Crystal, Case, Functional, Computed smallest direct gap [eV], expt.
tetragonal BaTiO3, "biaxial ε∥ = -1.5%, (100) plane", B3LYP, 3.804, "unstrained BaTiO3 (tetragonal, P4mm): smallest direct gap = 3.13 eV (single crystal, 298 K, from k^2 extrapolation, optical absorption edge)"